Calculated properties

DFT-PBEsol gives Ca2SrMg (Cmmm) a DOS within ~0.4 eV of EF of 1.125 states/eV per atom and an ω_max(Γ) of the simulation cell of 191.0 cm-1.

DFT-PBEsol predicts that MoAs2 (C2/m) (uniaxial strain ∥ [001]: +3%) has a DOS within ~0.2 eV of EF of 0.309 states/eV per atom, a strain energy Es of 9.870 meV atom⁻¹ and a longitudinal stress in uniaxial tension (+) or compression (−) of 6.550 GPa.

DFT (LDA) predicts that V4Mo (R-3m) has a DOS within ~0.2 eV of EF of 1.408 states/eV per atom.

hybrid DFT (HSE06) gives HfMoN2 (Pmmn) a DOS within ~0.2 eV of EF of 0.407 states/eV per atom.